Calculated properties

Crystal, Space group, System, Functional, Remark, Result
orthorhombic Zn3CdSe4, "Amm2, #38", p-type conduction, r2SCAN + spin-orbit coupling, -, "highest power factor over relaxation time (with a coefficient of at least 100 microvolt per K, 300 K) 6.8 ×10¹⁰ W/(m K² s)"
rhombohedral ZnN2O6, "R-3, #148", electron transport, HSE06 + spin-orbit coupling, "The electrons are so heavy that they may hop rather than move in bands, which the calculation assumes", highest power factor over relaxation time (300 K) 8.4 ×10¹⁰ W/(m K² s); highest power factor over relaxation time (600 K) 9.1 ×10¹⁰ W/(m K² s); highest power factor over relaxation time (900 K) 9.4 ×10¹⁰ W/(m K² s)
rhombohedral Al2BaSb2O7, "R32, #155", p-type conduction, r2SCAN + spin-orbit coupling, -, highest power factor over relaxation time (300 K) 6.7 ×10¹⁰ W/(m K² s); highest power factor over relaxation time (600 K) 15 ×10¹⁰ W/(m K² s); highest power factor over relaxation time (900 K) 20 ×10¹⁰ W/(m K² s)
beta-Ga2Se3, "Cc, #9", p-type conduction, r2SCAN + spin-orbit coupling, -, highest power factor over relaxation time (300 K) 7.9 ×10¹⁰ W/(m K² s); highest power factor over relaxation time (600 K) 19 ×10¹⁰ W/(m K² s); highest power factor over relaxation time (900 K) 26 ×10¹⁰ W/(m K² s)
rhombohedral W3Y2Ba6O18, "R-3m, #166", p-type conduction, HSE06 + spin-orbit coupling, -, highest power factor over relaxation time (300 K) 21 ×10¹⁰ W/(m K² s); highest power factor over relaxation time (600 K) 33 ×10¹⁰ W/(m K² s); highest power factor over relaxation time (900 K) 35 ×10¹⁰ W/(m K² s)
CdAlCl4, P-1, holes, HSE06 + spin-orbit coupling, "The holes are so heavy that they may hop rather than move in bands, which the calculation assumes", highest power factor over relaxation time (300 K) 10 ×10¹⁰ W/(m K² s); highest power factor over relaxation time (600 K) 11 ×10¹⁰ W/(m K² s); highest power factor over relaxation time (900 K) 11 ×10¹⁰ W/(m K² s)
monoclinic MgSr2TeO6, "C2/m, #12", p-type conduction, HSE06 + spin-orbit coupling, -, highest power factor over relaxation time (300 K) 27 ×10¹⁰ W/(m K² s); highest power factor over relaxation time (600 K) 52 ×10¹⁰ W/(m K² s); highest power factor over relaxation time (900 K) 61 ×10¹⁰ W/(m K² s)
trigonal Mo2Te3Se, "P3m1, #156", p-type conduction, HSE06 + spin-orbit coupling, -, highest power factor over relaxation time (300 K) 8.2 ×10¹⁰ W/(m K² s); highest power factor over relaxation time (600 K) 16 ×10¹⁰ W/(m K² s); highest power factor over relaxation time (900 K) 24 ×10¹⁰ W/(m K² s)
PdB2O4, I-42d, electrons, HSE06 + spin-orbit coupling, -, highest power factor over relaxation time (300 K) 5.7 ×10¹⁰ W/(m K² s); highest power factor over relaxation time (600 K) 13 ×10¹⁰ W/(m K² s); highest power factor over relaxation time (900 K) 16 ×10¹⁰ W/(m K² s)
cubic IrSrP, "P2_13, #198", p-type conduction, HSE06 + spin-orbit coupling, -, highest power factor over relaxation time (300 K) 0.40 ×10¹⁰ W/(m K² s); highest power factor over relaxation time (600 K) 1.3 ×10¹⁰ W/(m K² s); highest power factor over relaxation time (900 K) 2.7 ×10¹⁰ W/(m K² s)
tetragonal HfCu4Te4, "I-42m, #121", p-type conduction, HSE06 + spin-orbit coupling, -, "highest power factor over relaxation time (with a coefficient of at least 100 microvolt per K, 300 K) 12 ×10¹⁰ W/(m K² s)"
BaAl2Si2O8, P-3, electrons, r2SCAN + spin-orbit coupling, -, highest power factor over relaxation time (300 K) 2.9 ×10¹⁰ W/(m K² s); highest power factor over relaxation time (600 K) 8.1 ×10¹⁰ W/(m K² s); highest power factor over relaxation time (900 K) 14 ×10¹⁰ W/(m K² s)
InS, R3m, electrons, r2SCAN + spin-orbit coupling, -, "highest power factor over relaxation time (with a coefficient of at least 100 microvolt per K, 600 K) 4.7 ×10¹⁰ W/(m K² s)"
Ge2As2Se5, P-3m1, holes, HSE06 + spin-orbit coupling, -, "highest power factor over relaxation time (with a coefficient of at least 100 microvolt per K, 300 K) 12 ×10¹⁰ W/(m K² s)"
TeO2, P-1, electrons, r2SCAN + spin-orbit coupling, -, "highest power factor over relaxation time (with a coefficient of at least 100 microvolt per K, 300 K) 13 ×10¹⁰ W/(m K² s)"
Hf3N4, C2/m, holes, r2SCAN + spin-orbit coupling, "The undoped crystal's own electrons and holes change the coefficient by 10 μV/K or more up to 10¹⁸ per cm³ at 900 K, and the second set's often at heavier doping and lower temperature too. Those values hang on the gap, and on giving electrons and holes the same relaxation time. r2SCAN usually makes a gap too narrow. HSE06 gives these bands a gap of 1.88 eV", highest power factor over relaxation time (300 K) 16 ×10¹⁰ W/(m K² s); highest power factor over relaxation time (600 K) 42 ×10¹⁰ W/(m K² s); highest power factor over relaxation time (900 K) 71 ×10¹⁰ W/(m K² s)
rhombohedral Rb2PbSe2O8, "R-3m, #166", p-type conduction, HSE06 + spin-orbit coupling, -, highest power factor over relaxation time (300 K) 17 ×10¹⁰ W/(m K² s); highest power factor over relaxation time (600 K) 26 ×10¹⁰ W/(m K² s); highest power factor over relaxation time (900 K) 29 ×10¹⁰ W/(m K² s)
tetragonal Sn2RuNiNb2, "I-42d, #122", electron transport, r2SCAN + spin-orbit coupling, "The undoped crystal's own electrons and holes change the coefficient by 10 μV/K or more up to 10¹⁹ per cm³ at 600 K and up to 10²⁰ at 900 K, and the second set's often at heavier doping and lower temperature too. Those values hang on the gap, and on giving electrons and holes the same relaxation time. HSE06 gives these bands a gap of 0.58 eV", highest power factor over relaxation time (300 K) 7.4 ×10¹⁰ W/(m K² s); highest power factor over relaxation time (600 K) 21 ×10¹⁰ W/(m K² s); highest power factor over relaxation time (900 K) 39 ×10¹⁰ W/(m K² s)
tetragonal Sn4GeTe5, "I4, #79", electron transport, r2SCAN + spin-orbit coupling, "The undoped crystal's own electrons and holes change the coefficient by 10 μV/K or more up to 10¹⁹ per cm³ at 600 K and up to 10²⁰ at 900 K, and the second set's often at heavier doping and lower temperature too. Those values, of which some even have their sign reversed, hang on the gap, and on giving electrons and holes the same relaxation time. r2SCAN usually makes a gap too narrow. HSE06 gives these bands a gap of 0.35 eV", highest power factor over relaxation time (300 K) 34 ×10¹⁰ W/(m K² s); highest power factor over relaxation time (600 K) 110 ×10¹⁰ W/(m K² s); highest power factor over relaxation time (900 K) 190 ×10¹⁰ W/(m K² s)
rhombohedral Cd4RbAs3, "R-3m, #166", electron transport, r2SCAN + spin-orbit coupling, "The undoped crystal's own electrons and holes change the coefficient by 10 μV/K or more up to 10¹⁹ per cm³ at 300 K, up to 10¹⁹ at 600 K and up to 10¹⁹ at 900 K, and the second set's often at heavier doping and lower temperature too. Those values hang on the gap, and on giving electrons and holes the same relaxation time. r2SCAN usually makes a gap too narrow", highest power factor over relaxation time (300 K) 3.9 ×10¹⁰ W/(m K² s); highest power factor over relaxation time (600 K) 12 ×10¹⁰ W/(m K² s); highest power factor over relaxation time (900 K) 31 ×10¹⁰ W/(m K² s)
cubic BiPdNd, "F-43m, #216", p-type conduction, HSE06, -, highest power factor over relaxation time (300 K) 7.2 ×10¹⁰ W/(m K² s); highest power factor over relaxation time (600 K) 19 ×10¹⁰ W/(m K² s); highest power factor over relaxation time (900 K) 32 ×10¹⁰ W/(m K² s)
orthorhombic Nb2BaO6, "C222_1, #20", p-type conduction, HSE06 + spin-orbit coupling, "The holes are so heavy that they may hop rather than move in bands, which the calculation assumes", highest power factor over relaxation time (300 K) 7.3 ×10¹⁰ W/(m K² s); highest power factor over relaxation time (600 K) 9.4 ×10¹⁰ W/(m K² s); highest power factor over relaxation time (900 K) 10 ×10¹⁰ W/(m K² s)
tetragonal RuNiTi2Sb2, "I-42d, #122", p-type conduction, r2SCAN + spin-orbit coupling, "The undoped crystal's own electrons and holes change the coefficient by 10 μV/K or more up to 10¹⁹ per cm³ at 600 K and up to 10²⁰ at 900 K, and the second set's often at heavier doping and lower temperature too. Those values, of which some even have their sign reversed, hang on the gap, and on giving electrons and holes the same relaxation time. HSE06 gives these bands a gap of 0.75 eV", "highest power factor over relaxation time (with a coefficient of at least 100 microvolt per K, 300 K) 9.8 ×10¹⁰ W/(m K² s)"
RbSmO2, R-3m, electrons, r2SCAN + spin-orbit coupling, -, highest power factor over relaxation time (300 K) 11 ×10¹⁰ W/(m K² s); highest power factor over relaxation time (600 K) 30 ×10¹⁰ W/(m K² s); highest power factor over relaxation time (900 K) 55 ×10¹⁰ W/(m K² s)